DFT results

- Ta [Im-3m], Cu randomly substituted for Ta, c = 12.0/100 per lattice site: GGA-PBEsol typical Cu–Cu NN distance 3.09 Å, typical d_NN(Cu→Ta) 2.73 Å, typical Ta–Ta NN distance 2.77 Å